First-principles data

Au2CuIn3Sn6 (Cm); PBEsol; density of states within about 0.4 eV of the Fermi level 0.429 states/eV per atom
B2 nickel monoaluminide, uniaxially strained by +1% along [111]; PBE (remark: without LO-TO splitting); highest zone-center phonon 292 cm-1